Computed values

crystal	symmetry	system	theory	remark	specific surface energy [J m-2]
TiSnS3Se	Imm2	(110) surface, 10.1 Å film	HSE06	doubtful: it includes the strain energy of another functional's geometry	0.28
cubic VMo(110)	Fd$\bar{3}$m	thickness t = 10.8 Å	PBEsol	-	3.00
rhombohedral AgCu$_2$Sn$_4$(10$\bar{1}$1)	R$\bar{3}$m	thickness t = 7.4 Å	r²SCAN	-	0.58
tetragonal Ti$_4$MoIr$_3$(100)	I4/mmm	thickness t = 4.4 Å	HSE06	doubtful: it includes the strain energy of another functional's geometry	2.45
tetragonal Mg$_2$CdZnO$_4$(100)	I$\bar{4}$2m	thickness t = 9.4 Å	vdW-DF2	doubtful: it includes the strain energy of another functional's geometry	2.26
tetragonal Li$_2$MgTiO$_4$(100)	I$\bar{4}$m2	thickness t = 10.1 Å	SOGGA	doubtful: it includes the strain energy of another functional's geometry	0.82
tetragonal GeSiO$_4$(001)	P$\bar{4}$2$_1$m	thickness t = 5.6 Å	LDA	doubtful: it includes the strain energy of another functional's geometry	1.60
tetragonal Zn$_2$PAt(110)	I$\bar{4}$2d	thickness t = 4.2 Å	HSE06	-	0.33
orthorhombic Pb$_2$SnSSe$_2$(100)	Imm2	thickness t = 8.5 Å	vdW-DF	doubtful: it includes the strain energy of another functional's geometry	0.32
cubic BaPdGe(001)	P2$_1$3	thickness t = 10.1 Å	r²SCAN	-	0.92
orthorhombic YFeAl$_4$(001)	Pmma	thickness t = 6.7 Å	mBEEF	doubtful: it includes the strain energy of another functional's geometry	1.45
rocksalt strontium sulfide(110)	Fm$\bar{3}$m	thickness t = 4.2 Å	r²SCAN	-	0.78
monoclinic Fe$_4$Pt$_2$Pd$_3$(100)	C2/m	thickness t = 4.0 Å	HSE06	doubtful: it includes the strain energy of another functional's geometry	1.78
rhombohedral FePd$_3$(11$\bar{2}$0)	R$\bar{3}$m	thickness t = 8.2 Å	EAM (force field)	-	1.79
tetragonal Ru$_4$FeAl$_5$(110)	P4/mmm	thickness t = 8.4 Å	r²SCAN	doubtful	2.25
tetragonal CaZr$_4$Zn$_5$(101)	P4/mmm	thickness t = 13.2 Å	GAM	doubtful: it includes the strain energy of another functional's geometry	1.82
Cs2TeCl4I2	I4/mmm	(101) surface, 18.8 Å film	r2SCAN+D3(BJ)-ATM	-	0.12
hexagonal iridium monoboride(11$\bar{2}$0)	P$\bar{6}$m2	thickness t = 10.6 Å	optB86b-vdW	doubtful: it includes the strain energy of another functional's geometry	2.63
In2GaTe2Se	I4mm	(100) surface, 6.3 Å film	r2SCAN+D4	-	0.41
tetragonal Rh$_8$Co(001)	I4/mmm	thickness t = 3.7 Å	PBEsol	not the ground state	2.80
fergusonite lanthanum niobate(110)	-	thickness t = 4.9 Å	HSE06	-	0.79
trigonal Mn$_2$Ga$_2$Ge(10$\bar{1}$0)	P$\bar{3}$m1	thickness t = 3.5 Å	PBEsol	-	1.83
tetragonal La$_2$Cr$_2$CSi$_2$(100)	I4/mmm	thickness t = 4.0 Å	SevenNet-0 (machine-learned potential)	-	1.05
RbAgO2	Cmcm	(100) surface, 4.6 Å film	r2SCAN+rVV10	-	0.25